First-principles data

At the Boltzmann equation in r2SCAN level, ScGaO3 (C2/m) (temperature: 300) shows a mean lattice thermal conductivity in r2SCAN at 300 K of 22.47 W/(m K), a lattice thermal conductivity in its worst direction at 300 K by the Boltzmann equation in r2SCAN of 16.17 W/(m K), a ratio of the best direction's lattice thermal conductivity to the worst's at 300 K by the Boltzmann equation in r2SCAN of 2.03, a mean width of the phonons, as a share of their frequency, in r2SCAN at 300 K of 1.0 % and a share of the lattice thermal conductivity that is tunnelling between modes at 300 K by the Boltzmann equation in r2SCAN of 1.31 %.

At the Boltzmann equation in r2SCAN level, Sc$_2$In$_4$O$_9$ (No. 165) (temperature: 300) shows a mean lattice thermal conductivity in r2SCAN at 300 K of 10.0 W/(m K), a lattice thermal conductivity in its worst direction at 300 K by the Boltzmann equation in r2SCAN of 9.97 W/(m K), a ratio of the best direction's lattice thermal conductivity to the worst's at 300 K by the Boltzmann equation in r2SCAN of 1.02, a mean width of the phonons, as a share of their frequency, at 300 K by the Boltzmann equation in r2SCAN of 1.77 % and a share of the lattice thermal conductivity that is tunnelling between modes at 300 K by the Boltzmann equation in r2SCAN of 5.35 %.

According to Boltzmann equation in r2SCAN, MgAl2SiN4 (Pmn21) (temperature: 300) has a mean lattice thermal conductivity in r2SCAN at 300 K of 101.38 W/(m K), a lattice thermal conductivity in its worst direction at 300 K by the Boltzmann equation in r2SCAN of 97.24 W/(m K), a ratio of the best direction's lattice thermal conductivity to the worst's at 300 K by the Boltzmann equation in r2SCAN of 1.08, a mean width of the phonons, as a share of their frequency, at 300 K by the Boltzmann equation in r2SCAN of 0.29 % and a share of the lattice thermal conductivity that is tunnelling between modes at 300 K by the Boltzmann equation in r2SCAN of 0.27 %.

According to Boltzmann equation in r2SCAN, K$_2$GeSi$_6$O$_{15}$ (No. 2) (temperature: 300) has a mean lattice thermal conductivity in r2SCAN at 300 K of 2.21 W/(m K), a lattice thermal conductivity in its worst direction at 300 K by the Boltzmann equation in r2SCAN of 1.95 W/(m K), a ratio of the best direction's lattice thermal conductivity to the worst's at 300 K by the Boltzmann equation in r2SCAN of 1.31, a mean width of the phonons, as a share of their frequency, at 300 K by the Boltzmann equation in r2SCAN of 4.00 % and a share of the lattice thermal conductivity that is tunnelling between modes at 300 K by the Boltzmann equation in r2SCAN of 29.00 %.

At the Boltzmann equation in r2SCAN level, Na3CuO2 (Ibam) (temperature: 300) shows a mean lattice thermal conductivity in r2SCAN at 300 K of 3.84 W/(m K), a lattice thermal conductivity in its worst direction at 300 K by the Boltzmann equation in r2SCAN of 3.55 W/(m K), a ratio of the best direction's lattice thermal conductivity to the worst's at 300 K by the Boltzmann equation in r2SCAN of 1.20, a mean width of the phonons, as a share of their frequency, at 300 K by the Boltzmann equation in r2SCAN of 3.14 % and a share of the lattice thermal conductivity that is tunnelling between modes at 300 K by the Boltzmann equation in r2SCAN of 9.57 %.

At the Boltzmann equation in r2SCAN level, Sc3AsTe3 (I4132) (temperature: 300) (remark: without scattering by electrons) shows a mean lattice thermal conductivity in r2SCAN at 300 K of 3.74 W/(m K), a lattice thermal conductivity in its worst direction at 300 K by the Boltzmann equation in r2SCAN of 3.74 W/(m K) and a ratio of the best direction's lattice thermal conductivity to the worst's at 300 K by the Boltzmann equation in r2SCAN of 1.00.

At the Boltzmann equation in r2SCAN level, Mg2HgTe3 (Imm2) (temperature: 300) shows a mean lattice thermal conductivity in r2SCAN at 300 K of 1.8 W/(m K), a lattice thermal conductivity in its worst direction at 300 K by the Boltzmann equation in r2SCAN of 1.56 W/(m K), a ratio of the best direction's lattice thermal conductivity to the worst's at 300 K by the Boltzmann equation in r2SCAN of 1.40, a mean width of the phonons, as a share of their frequency, at 300 K by the Boltzmann equation in r2SCAN of 2.60 % and a share of the lattice thermal conductivity that is tunnelling between modes at 300 K by the Boltzmann equation in r2SCAN of 3.54 %.

According to Boltzmann equation in r2SCAN, Sr$_2$InTaO$_6$ (No. 14) (temperature: 300) has a mean lattice thermal conductivity in r2SCAN at 300 K of 4.02 W/(m K), a lattice thermal conductivity in its worst direction at 300 K by the Boltzmann equation in r2SCAN of 3.93 W/(m K), a ratio of the best direction's lattice thermal conductivity to the worst's at 300 K by the Boltzmann equation in r2SCAN of 1.06, a mean width of the phonons, as a share of their frequency, at 300 K by the Boltzmann equation in r2SCAN of 2.80 % and a share of the lattice thermal conductivity that is tunnelling between modes at 300 K by the Boltzmann equation in r2SCAN of 13.00 %.